Computed values

- gaseous HCNH, name: iminomethyl radical: ωB97X-D3(BJ) Hirshfeld group charge of CH 0.06 e, Hirshfeld group charge of NH -0.06 e, Hirshfeld spin population of the CH fragment 0.72, Hirshfeld spin population of the NH fragment 0.28